Calculated properties

Calculations on a (100)-oriented At2Cs2ORb2 surface [I4/mmm, #139] (slab thickness = 11.3 Å) with r²SCAN+D4 yield an EA of 1.53 eV.

Calculations on the (010) surface of Eu2CN2Cl2 [C2/m] (10.3 Å film) with PBEsol yield an EA of 1.83 eV.

With r2SCAN, we obtain for a (110)-oriented CsS2SeTi surface [P-1, #2] (slab thickness = 13.7 Å) an EA of 3.61 eV.

With r2SCAN, we obtain for a (110)-oriented CuMgP surface [F-43m, #216] (slab thickness = 8.2 Å) an EA of 2.78 eV.

With optB88-vdW, we obtain for a 2D sheet of AsSe2 [C2/m, #12] (2-layer-thick film) (remark: doubtful) an EA of 4.28 eV.

Calculations on a (110)-oriented CdO surface [I4/m, #87] (slab thickness = 12.8 Å) with HISS yield an EA of 4.15 eV.

Calculations on a (010)-oriented AuBaScSe3 surface [P21/m, #11] (slab thickness = 10.2 Å) with r2SCAN yield an EA of 3.82 eV.

With optB88-vdW, we obtain for a (010)-oriented Br3ClPdTl2 surface [Amm2, #38] (slab thickness = 20.2 Å) an EA of 4.26 eV.

With PBEsol, we obtain for a (001)-oriented Ga4O8Si surface [C2/m, #12] (slab thickness = 15.1 Å) an EA of 5.52 eV.

With LDA, we obtain for a 2D sheet of Sb2SeTe2 [P-1, #2] (1L) an EA of 4.73 eV.

With HSE06, we obtain for a (001)-oriented AlSe8V4 surface [F-43m, #216] (slab thickness = 10.1 Å) an EA of 4.85 eV.

With LDA, we obtain for a (11-20)-oriented Pb5Se2Te3 surface [R-3m, #166] (slab thickness = 8.9 Å) an EA of 4.08 eV.

With LDA, we obtain for the (100) surface of SrScIn [P4/nmm] (12.3 Å film) an EA of 2.70 eV.

Calculations on the (010) surface of KLiO [Cmce] (9.5 Å film) with GAM yield an EA of 2.38 eV.

With optB88-vdW, we obtain for a sheet of Re2SSe3 [P-1] (1 layer) an EA of 4.11 eV.

Calculations on a (100)-oriented F7RbTl2 surface [Cmmm, #65] (slab thickness = 3.4 Å) with r2SCAN yield an EA of 6.56 eV.